Simulation summary

Calculations on a C atom (bonded to H, O and C, and to 2 Ru of the surface) of intact adsorbed butanal on bare (0001)-oriented ruthenium surface (adsorbed at an areal density of 0.99/nm²) with r²SCAN ΔSCF on r²SCAN+rVV10 geometries (remark: not checked against measurements) yield a core-level C 1s binding-energy shift (relative to C bonded to H, O and C in gaseous butanal, after adding the adsorbate-free surface's work function) of -3.07 eV, an initial-state part of the C 1s shift (relative to C bonded to H, O and C in gaseous butanal, after adding the adsorbate-free surface's work function) of 1.21 eV and a final-state (screening) part of the C 1s shift (relative to C bonded to H, O and C in gaseous butanal, after adding the adsorbate-free surface's work function) of -4.28 eV.
Calculations on a C atom (bonded to 3 C and Y; one of 3 alike) of intact adsorbed Y(MeCp)3 on α-cristobalite SiO2 (101) with silanol number αOH = 4.9 nm⁻² (single silanols) (adsorbed at an areal density of 0.61/nm²) with r²SCAN ΔSCF on r²SCAN+rVV10 geometries (remark: not checked against measurements) yield a core-level C 1s binding-energy shift (relative to C bonded to 3 C and Y in gaseous Y(MeCp)3) of -0.49 eV, an initial-state part of the C 1s shift (relative to C bonded to 3 C and Y in gaseous Y(MeCp)3) of 0.12 eV and a final-state (screening) part of the C 1s shift (relative to C bonded to 3 C and Y in gaseous Y(MeCp)3) of -0.61 eV.